At the rev-vdW-DF2 level, the reaction [CH3][N]1[SiH2]2[N]([CH3])[C]12[CH3]* → cyclo[C(CH3)(NCH3)N(CH3)SiH2]* on Ni/Si-terminated NiSi(010) (axes b < a < c) (remark: further bonds break past the saddle) shows a N-Si separation at the saddle point for the dissociating bond of 2.35 Å, a modulus of the imaginary harmonic frequency of the transition structure on a rigid slab of 72 cm⁻¹, a total net Bader charge of the adsorbed species in the TS geometry of -0.93 e and a ZPE correction to Ea,fwd of -0.03 eV.